## CuSnO2 in P4/nmm
MACE-MPA-0 (machine-learned potential) results
remark: doubtful: it includes the strain energy of another functional's geometry
enthalpy of formation: -1.00 eV/atom

## La2Si2O7 in P2_1/m
vdW-DF-cx results
remark: doubtful: it includes the strain energy of another functional's geometry
enthalpy of formation: -3.27 eV/atom